DFT results

compound  case  theory  remark  Arrhenius activation energy of molecular desorption at 250 °C [eV]  log10 of the rate coefficient for molecular desorption in s⁻¹ at 150 °C  log10 of the rate coefficient for molecular desorption in s⁻¹ at 250 °C  log10 of the rate coefficient for molecular desorption in s⁻¹ at 350 °C
bare a-HfO2  tricarbonyl(trimethylenemethane)ruthenium adsorbed on a full inhibitor layer of butanethiol (bound by BuSH → C4H9S* + H*; 0.8 per nm²), supercell area of 1.19 nm²  transition-state theory on rev-vdW-DF2//r2SCAN+rVV10  not checked against measurements; one patch of a glass that a learned potential made; with estimated vibrations  0.88  6.6  8.6  9.9